Simulation summary

[B2GP-PLYP-D3(BJ)//ωB97X-D3(BJ)] gas-phase dissociative ionization e⁻ + TeCl(OEt) → TeCl + OEt⁺ (rearranged) + 2 e⁻ (remark: not checked against measurements): thermochemical threshold energy at 0 K = 8.54 eV
[PBE0-D3(BJ)//ωB97X-D3(BJ)] the gas-phase ion-pair formation e⁻ + MoF5Cl → MoF5⁺ + Cl⁻ + e⁻ (remark: not checked against measurements): thermochemical threshold energy at 0 K = 8.58 eV
[r2SCAN-D4//ωB97X-D3(BJ)] gas-phase dissociative electron attachment e⁻ + CMe2 → CMe⁻ + CH3 (remark: not checked against measurements; a ground state's spin is unsure): thermochemical threshold energy at 0 K = 2.61 eV
[ωB97M-V//ωB97X-D3(BJ)] electron-impact cracking of SrF2 gas to SrF⁺ + F + 2e⁻ (remark: not checked against measurements): thermochemical threshold energy at 0 K = 11.24 eV
[ωB97M-V//ωB97X-D3(BJ)] the gas-phase dissociative ionization e⁻ + ZrCpMe → ZrCp + CH3⁺ + 2 e⁻ (remark: not checked against measurements; a ground state's spin is unsure): thermochemical threshold energy at 0 K = 12.84 eV
[ωB97M-V//ωB97X-D3(BJ)] polar dissociation of an isolated TaCl3(OH) molecule to TaCl3⁺ and OH⁻ by electron impact (remark: not checked against measurements): thermochemical threshold energy at 0 K = 10.80 eV
[r2SCAN-D4//ωB97X-D3(BJ)] gas-phase dissociative ionization e⁻ + TiF3(NMe2) → TiF2(NMe2) + F⁺ + 2 e⁻ (remark: not checked against measurements): thermochemical threshold energy at 0 K = 23.59 eV
[r2SCAN-D4//ωB97X-D3(BJ)] dissociative electron attachment to gas-phase SiFClI2 yielding F⁻ and SiClI2 (remark: not checked against measurements): thermochemical threshold energy at 0 K = 2.84 eV
[PBE0-D3(BJ)//ωB97X-D3(BJ)] gas-phase dissociative electron attachment e⁻ + RhCp(thf) → RhCp⁻ + THF, thf: tetrahydrofuran (remark: not checked against measurements): thermochemical threshold energy at 0 K = 0.10 eV
[r2SCAN-D4//ωB97X-D3(BJ)] gas-phase dissociative electron attachment e⁻ + acnac → CH3NCCHC(O)CH3 + CH3⁻, parent molecule: the neutral radical of the 4-methylamino-3-penten-2-onato ligand (remark: not checked against measurements): thermochemical threshold energy at 0 K = 1.65 eV
[B2GP-PLYP-D3(BJ)//ωB97X-D3(BJ)] the gas-phase dissociative electron attachment e⁻ + Ru(allyl)2 → Ru(allyl)⁻ + allyl (remark: not checked against measurements; a ground state's spin is unsure; lacks the spin-orbit correction): thermochemical threshold energy at 0 K = 3.00 eV
[CCSD(T)//ωB97X-D3(BJ)] electron-impact cracking of SiClBrI2 gas to SiClBrI⁺ + I + 2e⁻ (remark: not checked against measurements): thermochemical threshold energy at 0 K = 10.40 eV
[B2GP-PLYP-D3(BJ)//ωB97X-D3(BJ)] vapor-phase ion-pair formation reaction [CuBr]2 + e⁻ → [CuBr]⁺ + [CuBr]⁻ + e⁻ (remark: not checked against measurements): thermochemical threshold energy at 0 K = 10.56 eV
[B2GP-PLYP-D3(BJ)//ωB97X-D3(BJ)] gas-phase dissociative electron attachment e⁻ + SnMe2(NH2) → SnMe2 + NH2⁻ (remark: not checked against measurements): thermochemical threshold energy at 0 K = 1.41 eV
[r2SCAN-D4//ωB97X-D3(BJ)] gas-phase ion-pair formation e⁻ + RuMeF3 → RuMeF2⁺ + F⁻ + e⁻ (remark: not checked against measurements; a ground state's spin is unsure): thermochemical threshold energy at 0 K = 9.56 eV
[B2GP-PLYP-D3(BJ)//ωB97X-D3(BJ)] the gas-phase dissociative electron attachment e⁻ + Ta(tBu)Cl4 → Ta(tBu)Cl3⁻ (rearranged) + Cl (remark: not checked against measurements): thermochemical threshold energy at 0 K = 2.49 eV